r²SCAN+rVV10 gives Y4SbPSe2 (P2/m) an average volume of yttrium atoms by Bader partitioning of 16.0 Å³, an average volume of antimony atoms by Bader partitioning of 38.3 Å³, an average volume of phosphorus atoms by Bader partitioning of 31.9 Å³ and an average volume of selenium atoms by Bader partitioning of 32.8 Å³. r2SCAN meta-GGA gives La2AgAu (Pmn21) an average volume of lanthanum atoms by Bader partitioning of 25.3 Å³, an average volume of silver atoms by Bader partitioning of 28.9 Å³ and an average volume of gold atoms by Bader partitioning of 32.7 Å³. r2SCAN meta-GGA predicts that Lu2Sc3S6 (C2/m) has an average volume of lutetium atoms by Bader partitioning of 13.7 Å³, an average volume of scandium atoms by Bader partitioning of 10.6 Å³ and an average volume of sulfur atoms by Bader partitioning of 26.6 Å³. r²SCAN+rVV10 predicts that C24H22N4O6 (P-1) has an average volume of carbon atoms by Bader partitioning of 9.9 Å³, an average volume of hydrogen atoms by Bader partitioning of 4.7 Å³, an average volume of oxygen atoms by Bader partitioning of 17.1 Å³ and an average volume of nitrogen atoms by Bader partitioning of 13.2 Å³. r2SCAN meta-GGA predicts that FrLiSnF6 (P312) has an average volume of francium atoms by Bader partitioning of 41.8 Å³, an average volume of lithium atoms by Bader partitioning of 3.0 Å³, an average volume of tin atoms by Bader partitioning of 9.4 Å³ and an average volume of fluorine atoms by Bader partitioning of 16.9 Å³. r2SCAN meta-GGA gives Sr2TaN3 (Cmc21) an average volume of strontium atoms by Bader partitioning of 19.2 Å³, an average volume of tantalum atoms by Bader partitioning of 12.9 Å³ and an average volume of nitrogen atoms by Bader partitioning of 20.5 Å³. r2SCAN meta-GGA gives Sc2Pd4ZnSn (R-3m) an average volume of scandium atoms by Bader partitioning of 10.2 Å³, an average volume of palladium atoms by Bader partitioning of 20.0 Å³, an average volume of zinc atoms by Bader partitioning of 13.4 Å³ and an average volume of tin atoms by Bader partitioning of 19.3 Å³. r2SCAN meta-GGA predicts that scheelite-type CsTcO4 has an average volume of cesium atoms by Bader partitioning of 36.1 Å³, an average volume of technetium atoms by Bader partitioning of 11.3 Å³ and an average volume of oxygen atoms by Bader partitioning of 19.6 Å³. r2SCAN meta-GGA gives Pt2Si3 (Pnma) an average volume of platinum atoms by Bader partitioning of 21.4 Å³ and an average volume of silicon atoms by Bader partitioning of 12.4 Å³. r²SCAN+U predicts that Ba3Fe2Ta6O21 (C2/c) has an average volume of barium atoms by Bader partitioning of 24.0 Å³, an average volume of iron atoms by Bader partitioning of 7.7 Å³, an average volume of tantalum atoms by Bader partitioning of 9.1 Å³ and an average volume of oxygen atoms by Bader partitioning of 13.8 Å³. r2SCAN meta-GGA gives Ba2Ag4SnGe3 (P-4m2) an average volume of barium atoms by Bader partitioning of 26.5 Å³, an average volume of silver atoms by Bader partitioning of 22.6 Å³, an average volume of tin atoms by Bader partitioning of 26.1 Å³ and an average volume of germanium atoms by Bader partitioning of 23.5 Å³. r2SCAN meta-GGA gives Ca6Ga2Sb (Immm) an average volume of calcium atoms by Bader partitioning of 19.0 Å³, an average volume of gallium atoms by Bader partitioning of 46.2 Å³ and an average volume of antimony atoms by Bader partitioning of 61.9 Å³. r2SCAN meta-GGA predicts that Mg7Sb (Fm-3m) has an average volume of magnesium atoms by Bader partitioning of 13.3 Å³ and an average volume of antimony atoms by Bader partitioning of 50.8 Å³. r2SCAN meta-GGA gives Sc3NiIr2Al3 (P-62m) an average volume of scandium atoms by Bader partitioning of 10.5 Å³, an average volume of nickel atoms by Bader partitioning of 26.8 Å³, an average volume of iridium atoms by Bader partitioning of 31.2 Å³ and an average volume of aluminum atoms by Bader partitioning of 9.2 Å³. r²SCAN+rVV10 predicts that C10H11N3O (Cc) has an average volume of carbon atoms by Bader partitioning of 10.3 Å³, an average volume of hydrogen atoms by Bader partitioning of 5.9 Å³, an average volume of oxygen atoms by Bader partitioning of 17.2 Å³ and an average volume of nitrogen atoms by Bader partitioning of 13.6 Å³. r2SCAN meta-GGA gives NbRh3Ga2 (P4/mmm) an average volume of niobium atoms by Bader partitioning of 13.8 Å³, an average volume of rhodium atoms by Bader partitioning of 16.7 Å³ and an average volume of gallium atoms by Bader partitioning of 10.7 Å³.